Simulation summary

According to r²SCAN+rVV10//rev-vdW-DF2, CH₃C(CH₃)N* dissociation to CH₃C(CH₂)N* + H* at the (0001) surface of cobalt (remark: not checked against measurements) has an energy change of the surface reaction, each species adsorbed on its own of -0.24 eV.
According to rev-vdW-DF2, a single Mo-for-Al substitution 4.1 Å under the mixed Al–Co termination of CoAl(110) has a height h of Mo above the top atoms of the bare surface of -4.08 Å, a shift of Mo from its lattice site of 0.04 Å, a d_min(Mo–Co) of 2.42 Å, a d_min(Mo–Al) of 2.86 Å, a Bader net atomic charge Q(Mo) of 0.41 e and a largest atomic displacement in the host lattice of 0.07 Å.
According to HSE06-D3(BJ)//r²SCAN+rVV10, the reaction Si-H* + Ru(tmm)(CO)3 → Si-Ru(CO)3(tmm·H)* (Ru(tmm)(CO)3 = tricarbonyl(trimethylenemethane)ruthenium) at a full inhibitor layer of butylphosphonic acid (bound by BuPO3H2 + H* → PC4H10O3* + H2; 5.1 per nm²) on silicon (100) surface, 2×1 dimer reconstruction, with one hydrogen atom on each dimer atom (1.18 nm² supercell) (remark: not checked against measurements; a surface atom is drawn up, over an unknown barrier; from a constrained structure, not a true saddle; its electronic state is in doubt; other bonds change too) has a TS energy relative to separated reactants of 6.07 eV, an activation barrier from the adsorbed state of 6.49 eV and a transition-state destabilization by the inhibitor (positive if raised), inhibited minus uninhibited surface at their respective best sites of 4.96 eV.
According to HSE06 on r²SCAN geometries, an O atom (bonded to 4 In; 2.94 Å from the defect) at interstitial H (charge -1; as a hydroxyl; nearest metals In at 2.7 Å, In at 2.7 Å, In at 2.7 Å, In at 2.8 Å and In at 2.9 Å) in a-InGaO (In:Ga = 3:1) (remark: such values missed their lab check; a learned potential made the glass; it may ionize in a larger cell; metals trap two of the electrons, and in HSE06 such forms are almost never as stable as charge +1) has a ¹⁷O NMR quadrupolar coupling parameter C_Q of 3.16 MHz.
At the HSE06 hybrid DFT level, near-interfacial H_i defect in an a-SiO₂/a-InGaZnO₄ stack (0.3 Å into a-SiO₂ from interface 2, q = +1: 1 O neighbors, q = -1: 1 In + 1 Zn neighbors, EF = E_VBM(a-InGaZnO₄), H₂ molecule reference) (remark: one site in one model; its depth differs with its charge; not checked against measurements) shows a defect formation energy in charge state +1 of -3.05 eV.
At the r2SCAN meta-GGA level, an O atom (bonded to 2 In and 2 Ga; 3.72 Å from the defect) at an O vacancy holding two H (charge +2; as one H on metal and a hydroxyl; the missing O was bonded to 1 In and 3 Ga; nearest metals Ga at 1.9 Å, Ga at 2.2 Å, Ga at 2.3 Å, In at 2.5 Å and Ga at 3.6 Å) in a-InGaO (In:Ga = 1:5) (remark: not checked against measurements; a learned potential made the glass; without the cell's charged background, about 0.2 eV higher per unit of positive charge; with the core hole its sign may differ) shows an initial-state O 1s core-level binding energy shift relative to the O average in the defect-free film of 0.34 eV and an O 1s BE shift (initial state only, same atom, defective minus pristine) of 0.45 eV.
At the transition-state theory on rev-vdW-DF2//r²SCAN+rVV10 (no better than guessing on published processes) level, the initial uptake of HfI4 after the inhibitor 3-hexyne (100 Pa; a layer with a one-molecule gap in each cell wherever it stays) on clean Ru(0001) compared with amorphous HfO₂ with an OH density of 6.7 nm⁻² (p_precursor = 10 Pa) (remark: this method missed its lab check on sticking probabilities; first steps on ideal surfaces, not a film's selectivity; one patch of a glass that a learned potential made; this approach missed its lab check on selectivity; uptake on HfO2 may be too high; uptake on Ru(0001) is rough) shows a log10[uptake rate on Ru(0001) / uptake rate on HfO₂] at 150 °C of -6.2, a log10[uptake rate on Ru(0001) / uptake rate on HfO₂] at 250 °C of -5.9 and a log10[uptake rate on Ru(0001) / uptake rate on HfO₂] at 350 °C of -5.6.
According to RPBE, GB diffusion of O in bcc Mo (along the Σ5(210)[001] STGB) (remark: the same calculation in r2SCAN missed its lab check) has a substitutional oxygen energy relative to the most stable oxygen state there of 0.42 eV and an energy of the O interstitial relative to the lowest-energy O configuration there of 0.00 eV.